Computed values

orthorhombic AgCu2PS4 (Pmn21, no. 31), under biaxial strain of +0.8% in the (001) plane | r2SCAN | energy relative to the unstrained cell: 1.003 meV/atom | mean in-plane stress, positive in tension: 1.076 GPa
rhombohedral F6PdRu (R-3, no. 148), under biaxial strain of +1% in the (0001) plane | PBEsol | energy relative to the unstrained cell: 0.353 meV/atom | mean in-plane stress, positive in tension: 0.392 GPa
monoclinic Al3As2GaPSb (Pm, no. 6), under biaxial strain of -1% in the (001) plane | PET-OMAD-S (machine-learned potential) | energy relative to the unstrained cell: 1.999 meV/atom | mean in-plane stress, positive in tension: -1.377 GPa
beta-O5V2, under biaxial strain of -1.2% in the (001) plane | PET-OMAD-S+D3(BJ) (machine-learned potential) | energy relative to the unstrained cell: 2.645 meV/atom | mean in-plane stress, positive in tension: -3.263 GPa